Computed values

Task: estimate the HSE06 ΔSCF on r²SCAN+rVV10 geometries result for an O atom (in C5H5F3O2; bonded to H and C; donating an H bond to O) of reacted trifluoroacetylacetone (enol) (turned into C6H8F3O2 (with CH3 from the slab, on Si)) on α-cristobalite SiO2(101) with 2.4 OSiMe3 and 2.4 OH per nm² (coverage 0.61 per nm²) (remark: its lab check passed, but had no case like this; one of several forms of this termination; other products may be lower).
Answer: O 1s BE (vs. E_vac of the adsorbate-free surface, one-point calibration to experiment) 538.12 eV and ΔBE(O 1s) vs. the substrate peak 0.89 eV

Task: estimate the ωB97M-V//ωB97X-D3(BJ) result for the gas-phase dissociation BMe2(tBu)⁺ → BMe2⁺ + tBu (remark: not checked against measurements).
Answer: energy of dissociation at 0 K 1.19 eV

Q: What does rev-vdW-DF2 give for the band of the bend of OH bonded to two Hf (one mode per cell) at the reacting site after the step O-MoF5* + H2O → O-MoF4(OH)* + HF (earlier: MoF6 binds at O-H and loses F as HF) on OH-covered monoclinic HfO2(-111) (2.3 terminal OH nm⁻², 2.3 bridging OH nm⁻²) (simulation cell of 1.3 nm²) (remark: such values missed their lab check in r2SCAN+rVV10; other bonds also changed, which the equation doesn't show; the product may have lower forms)?
A: The harmonic wavenumber is 729 cm-1.

Q: What does DD-r²SCAN give for Mg on Ti's site in rutile TiO2 [P42/mnm] (net spin 0 μB at charge 0 and 1 μB at charge -1, in a metastable form at charge -1) (remark: the same atoms are lower as another defect; one charge is never the lowest (negative U); depends on the cell's size; from an extrapolated curve; such values missed their lab check)?
A: The relaxation energy in charge state -1, from the equilibrium geometry of charge state 0 is 0.81 eV and the SHR in charge state -1, from the geometry of charge state 0 is 17.

Q: What does r²SCAN-D4/SMD//B3LYP-D4 give for the aqueous cleavage of the Si-O bond of SiF3-OSi(OH)3 (a cluster model of SiO2) by H2O2 (keeping its O-O bond) (3 further explicit waters, etchant at 1 mol/L, associative path) (remark: this method missed its lab check)?
A: The Gibbs free energy of association of the separated reactants into the reactant complex at 25 °C is 9.5 kJ/mol, the Gibbs energy of activation for TS1 measured from the separated reactants (Si-O formation and H transfer, 25 °C) is 18.4 kJ/mol, the free energy of intermediate 1 (adduct) at 25 °C with respect to the separated reactants is 12.0 kJ/mol, the ΔG‡(TS2) with respect to the separated reactants for Si–O bond formation at 25 °C is 44.9 kJ/mol, the free energy of intermediate 2 (an adduct) with respect to the isolated reactants at 25 °C is 30.0 kJ/mol and the ΔG(TS3, H transfer) vs. separated reactants at 25 °C is 37.8 kJ/mol.

Task: estimate the r²SCAN+rVV10 result for a free-standing (001) film of 6 cation layers cut from polar orthorhombic (Pca21) Hf0.5Zr0.5O2 (polar axis c, Hf and Zr in alternate planes, 1×2 cell, with 2 × (OH⁻ added on the positive face and H⁺ added on the negative face), doped with 2 Lu for Hf and 1 O vacancy per 53 Å² cell, dopants in the middle layers) (remark: not checked against measurements; sensitive to the arrangement of H; the k-mesh can miss a band edge; 4f levels left out).
Answer: ionisation energy of the positively polarised face 6.81 eV, ionization energy of the negative polar surface 7.07 eV, depth of the conduction band minimum below the vacuum level of the positive polar face 2.65 eV, electron affinity χ of the negatively poled surface 2.90 eV and calculated band-gap energy (counting any surface states) 4.2 eV

Q: What does HSE06 on r²SCAN geometries give for La_i in amorphous Al3O3N (charge state +2, EF at midgap, averaged over the lowest-energy site of each cell) (remark: not checked against measurements; a learned potential made the glass; charge or spin leaves the guest in some cells; an electronic state is unsure)?
A: The solution energy relative to an isolated La atom is -5.27 eV.

Task: estimate the r2SCAN meta-GGA result for an O atom (bonded to 2 Ga and 1 Zn; 2.92 Å from the defect) at an O vacancy (charge 0; the missing O was bonded to 3 Ga; nearest metals Ga at 1.6 Å, Ga at 1.7 Å, Ga at 2.4 Å, Zn at 3.0 Å and Zn at 3.4 Å) in amorphous gallium-zinc oxide (1:1 Ga:Zn) (remark: such values missed their lab check; a learned potential made the glass; the sign means little, as η is near 1).
Answer: ¹⁷O quadrupole coupling constant (C_Q) -5.16 MHz and electric-field-gradient (EFG) asymmetry η 0.97